{"formula": "oxygen vacancy (V_O) in amorphous indium gallium tin oxide with In:Ga:Sn = 1:1:1", "case": "Fermi level at the conduction band minimum, against ½O2", "xc": "HSE06", "remark": "a learned potential made the glass; not checked against measurements; some of its traps are shallow in r2SCAN, and may ionise in a larger cell", "formation energy standard deviation among defect sites, charge 0 [eV]": 0.59}
{"formula": "O vacancy holding one H in amorphous In-Zn oxide (In:Zn = 5:1)", "case": "Fermi level at the conduction band minimum, against ½O2 and ½H2", "xc": "HSE06", "remark": "a learned potential made the glass; not checked against measurements; some of its traps are shallow in r2SCAN, and may ionise in a larger cell; at some sites another trap is over 1 eV lower", "formation energy standard deviation among defect sites, charge -1 [eV]": 0.54}
{"formula": "hydrogen interstitial (H_i) in amorphous In-Sn oxide with In:Sn = 1:1", "case": "Fermi level at the conduction band minimum, against ½H2", "xc": "HSE06 (relaxed in HSE06)", "remark": "a learned potential made the glass; not checked against measurements; some of its traps are shallow in r2SCAN, and may ionise in a larger cell", "formation energy standard deviation among defect sites, charge -1 [eV]": 0.36}
{"formula": "hydrogen interstitial (H_i) in amorphous In-Y oxide with In:Y = 5:1", "case": "Fermi level at the conduction band minimum, against ½H2", "xc": "HSE06", "remark": "a learned potential made the glass; not checked against measurements; some of its traps are shallow in r2SCAN, and may ionise in a larger cell", "formation energy standard deviation among defect sites, charge -1 [eV]": 0.32}
{"formula": "O vacancy in amorphous In-Ga-Sn-Zn oxide (In:Ga:Sn:Zn = 2:1:1:2)", "case": "Fermi level at the conduction band minimum, against ½O2", "xc": "DD-PBE0", "remark": "a learned potential made the glass; not checked against measurements", "formation energy standard deviation among defect sites, charge +2 [eV]": 0.74}
{"formula": "amorphous indium tin zinc oxide (In:Sn:Zn = 4:1:1 in atomic ratio) with interstitial hydrogen", "case": "Fermi level at the conduction band minimum, against ½H2", "xc": "HSE06", "remark": "a learned potential made the glass; not checked against measurements; some of its traps are shallow in r2SCAN, and may ionise in a larger cell", "formation energy standard deviation among defect sites, charge -1 [eV]": 0.53}
{"formula": "hydrogen interstitial (H_i) in amorphous In-Nb oxide with In:Nb = 5:1", "case": "Fermi level at the conduction band minimum, against ½H2", "xc": "HSE06 (relaxed in HSE06)", "remark": "a learned potential made the glass; not checked against measurements; single trapped electrons weren't searched, and may be lower in hybrids", "formation energy standard deviation among defect sites, charge +1 [eV]": 0.24, "standard deviation of the formation energy over sites in charge state -1 (only hydride configurations counted for charge -1) [eV]": 0.25}
{"formula": "an O vacancy in amorphous In2O3 (in cells of 150 atoms)", "case": "Fermi level at the conduction band minimum, against ½O2", "xc": "HSE06 (relaxed in HSE06)", "remark": "a learned potential made the glass; not checked against measurements", "formation energy standard deviation among defect sites, charge +2 [eV]": 0.43}